GGA-PBEsol gives the (010) orthorhombic indium gallium phosphide In2GaP3 surface (space group Imm2) (6.1 Å film) a nearest-neighbor distance averaged over all atoms of 2.441 Å, a slab thickness between the outermost nuclei of 4.327 Å and a shortest interatomic contact of 2.405 Å.
GGA-PBE predicts that the (100) surface of K2CdSiSe4 (space group I-4) (11.3 Å film) has a nearest-neighbor distance averaged over all atoms of 2.590 Å, a slab thickness between the outermost nuclei of 10.24 Å and a shortest interatomic contact of 2.217 Å.
GGA-PBEsol gives the (001) B1 titanium(IV) carbide surface (17.2 Å film) a nearest-neighbor distance averaged over all atoms of 2.115 Å, a slab thickness between the outermost nuclei of 15.10 Å and a shortest interatomic contact of 2.061 Å.
GGA-PBEsol predicts that the (11-20) rhombohedral Ga3AlPAs3 surface (space group R3m) (6.0 Å film) has a nearest-neighbor distance averaged over all atoms of 2.406 Å, a slab thickness between the outermost nuclei of 4.509 Å and a shortest interatomic contact of 2.323 Å.
GGA-PBE gives the (11-20) rhombohedral In3Ga2As3Sb2 surface (space group R3m) (4.4 Å film) a nearest-neighbor distance averaged over all atoms of 2.582 Å, a slab thickness between the outermost nuclei of 3.274 Å and a shortest interatomic contact of 2.442 Å.
GGA-PBEsol predicts that the (100) orthorhombic titanium nickel silicide TiNiSi2 surface (space group Pmn21) (3.8 Å film) has a nearest-neighbor distance averaged over all atoms of 2.357 Å, a slab thickness between the outermost nuclei of 2.260 Å and a shortest interatomic contact of 2.271 Å.
GGA-PBE predicts that the (110) fluorite-type cobalt disilicide surface (3.8 Å film) has a nearest-neighbor distance averaged over all atoms of 2.287 Å, a slab thickness between the outermost nuclei of 2.059 Å and a shortest interatomic contact of 2.287 Å.
GGA-PBEsol predicts that the (11-20) rhombohedral SnGeTe2 surface (space group R3m) (4.3 Å film) has a nearest-neighbor distance averaged over all atoms of 2.832 Å, a slab thickness between the outermost nuclei of 2.323 Å and a shortest interatomic contact of 2.761 Å.
GGA-PBEsol gives the (11-20) rhombohedral Ga5P3As2 surface (space group R3m) (7.8 Å film) a nearest-neighbor distance averaged over all atoms of 2.362 Å, a slab thickness between the outermost nuclei of 6.613 Å and a shortest interatomic contact of 2.320 Å.
GGA-PBEsol gives the (11-20) surface of NbMoN2 (space group P-6m2) (4.3 Å film) a nearest-neighbor distance averaged over all atoms of 2.079 Å, a slab thickness between the outermost nuclei of 2.751 Å and a shortest interatomic contact of 2.038 Å.
GGA-PBE predicts that the (010) monoclinic lithium calcium gallium arsenide LiCa4GaAs4 surface (space group Cm) (8.5 Å film) has a nearest-neighbor distance averaged over all atoms of 2.643 Å, a slab thickness between the outermost nuclei of 6.872 Å and a shortest interatomic contact of 2.367 Å.
GGA-PBEsol predicts that the (100) surface of GaAl2P3 (space group I-4m2) (3.9 Å film) has a nearest-neighbor distance averaged over all atoms of 2.289 Å, a slab thickness between the outermost nuclei of 3.575 Å and a shortest interatomic contact of 2.283 Å.
GGA-PBE predicts that the (110) orthorhombic Ti-Co-Cu compound TiCoCu2 surface (space group Pmmm) (6.5 Å film) has a nearest-neighbor distance averaged over all atoms of 2.411 Å, a slab thickness between the outermost nuclei of 4.545 Å and a shortest interatomic contact of 2.376 Å.
GGA-PBEsol predicts that the (001) orthorhombic bismuth orthophosphate surface (space group Cmcm) (10.8 Å film) has a nearest-neighbor distance averaged over all atoms of 1.676 Å, a slab thickness between the outermost nuclei of 9.594 Å and a shortest interatomic contact of 1.538 Å.
PBE+D3(BJ) gives an ultrathin sheet of monoclinic vanadium niobium sulfide VNbS4 (space group Pm) (2 layers) a nearest-neighbor distance averaged over all atoms of 2.388 Å, a z_max − z_min of the atomic positions of 8.990 Å and a mean interlayer distance of 5.872 Å.
rev-vdW-DF2 gives an ultrathin sheet of tetragonal lead tin oxide PbSnO2 (space group P4mm) (4 layers) a nearest-neighbor distance averaged over all atoms of 2.273 Å, a z_max − z_min of the atomic positions of 17.50 Å and a mean interlayer distance of 5.037 Å.